Task: estimate the r2SCAN meta-GGA result for Ni₆Cu₂N [Fm3̄m, No. 225].
Answer: nickel 3d occupation number per atom 8.8, normalized first moment of the occupied Ni 3d projected density of states about E_F -1.87 eV, copper 3d occupation number per atom 9.8, normalized first moment of the occupied Cu 3d projected density of states about E_F -2.48 eV, nitrogen 2p occupation number per atom 4.2 and normalized first moment of the occupied N 2p projected density of states about E_F -7.48 eV

Task: estimate the r²SCAN+rVV10 result for CoThI [P3̄m1, No. 164].
Answer: E_f -0.73 eV per atom